With r2SCAN meta-GGA, we obtain for CaMgSc$_{4}$S$_{8}$ (R3m, no. 160) (remark: without LO-TO splitting) a top optical phonon of 376 cm-1.
With r2SCAN+rVV10, we obtain for chalcopyrite lithium indium telluride a volume of 32.7 Å³/atom.
With HSE06+SOC, we obtain for holes in Cs3GeF7 (P4/mbm) a highest power factor over relaxation time (300 K) of 35 ×10¹⁰ W/(m K² s), a highest power factor over relaxation time (600 K) of 45 ×10¹⁰ W/(m K² s) and a highest power factor over relaxation time (900 K) of 46 ×10¹⁰ W/(m K² s).
With HSE06 hybrid DFT, we obtain for Zn(BF4)2 (C2/m) an electronic permittivity of 1.88, a refractive index of 1.37, a birefringence of 0.063, a reflectance below the gap of 0.024 and an electronic polarisability of 6.73 Å³ per formula unit.